Computed values

Neutral Vac(Ge) (site 2 of 4) in SnSi7Ge8 [P3m1, #156] (32-site supercell, all Δμ = 0 relative to the elemental phases) was studied in HSE (remark: doubtful: it includes the strain energy of another functional's geometry), where its defect formation energy equals 3.9 eV.